DFT results

Crystal	System	Functional	Remark	Lowest eigenvalue of the elastic dipole tensor in charge state +3, with the Fermi level at the VBM (positive for lattice expansion) [eV]	P$_2$ (principal elastic dipole components ordered P$_1$ ≤ P$_2$ ≤ P$_3$, positive = expansive), q = +3, E$_F$ = E$_{VBM}$ [eV]	Highest principal component of the elastic dipole tensor, P$_{max}$ (charge state +3, Fermi level at the valence band maximum, positive for expansion of the host) [eV]
monoclinic hafnium dioxide	Hf self-interstitial, most stable configuration of each charge state	r2SCAN meta-GGA	the supercell may bias an open shell's anisotropy; not checked against measurements	14.1	26.1	29.4